{"formula": "Zn7CaO8", "sg": "P3m1", "case": "(10-10)-plane biaxial strain: +2.25%", "xc": "GGA-PBEsol", "volume [Å3/atom]": 12.5}
{"formula": "ZrS2", "sg": "P63mc", "case": "+1.2% uniaxial strain along [0001]", "xc": "rev-vdW-DF2", "calculated Eg^dir [eV]": 1.557}
{"formula": "BiInLi2Te4", "sg": "P2/m", "xc": "r2SCAN+D3(BJ)+SOC", "volume [Å3/atom]": 27.9}
{"formula": "ordered MgGeP0.5Sb1.5", "sg": "C2", "xc": "r²SCAN", "remark": "doubtful", "static dielectric constant": 14.2}
{"formula": "Sc6Al2CN", "sg": "Fm-3m", "case": "-1.2% uniaxial strain along [111]", "xc": "HSE", "average DOS within approximately ±0.2 eV of the Fermi level [states/eV per atom]": 0.258}
{"formula": "ordered CaSe0.25Te0.75", "sg": "Cmmm", "case": "-1.5% uniaxial strain parallel to [010]", "xc": "r²SCAN", "volume [Å3/atom]": 30.5}
{"formula": "SbGa2Al2N5", "sg": "R3m", "xc": "GGA-PBEsol", "formation enthalpy [eV per atom]": -0.58}
{"formula": "BaGeP2S8", "sg": "C2/m", "xc": "r²SCAN", "average DOS within approximately ±0.4 eV of the Fermi level [states/eV per atom]": 0.144}